First-principles data

Ir2BiO6 (space group P-31m), (11-20) surface, 10.6 Å film by GGA-PBEsol (remark: not the ground state; doubtful) => work function 5.66 eV